Computed values

- orthorhombic IrV, -1.5% uniaxial deformation along [100]: GGA-PBEsol frequency of the lowest Γ-point optical mode (negative values denote imaginary frequencies) 121.9 cm⁻¹
- NiIrBa2O6 (space group Fm-3m): HSE06 frequency of the lowest Γ-point optical mode (negative values denote imaginary frequencies) 121.0 cm⁻¹